Simulation summary

A surface Ru atom (bonded to H and 9 Ru, and to Si of the adsorbate; 0.1 Å above the adsorbate-free surface's top heavy atom; one of 3 alike) beside the adsorbed product of the step SiH2* → SiH* + H* (earlier: SiH4 dissociates at its bond to H, then the fragment gives H to the face) on clean Ru(0001) (surface coverage 0.99 nm⁻²) was studied in RPBE ΔSCF on r²SCAN+rVV10 geometries (remark: its lab check passed, but had no case like this; one H had left the Si atom beforehand, which the equation doesn't show; the product may have lower forms), where its core-level Ru 3d5/2 binding energy (from the Fermi level, calibrated to one measured line) equals 279.68 eV and its core-level Ru 3d5/2 binding-energy shift (relative to the substrate's own line) equals -0.32 eV.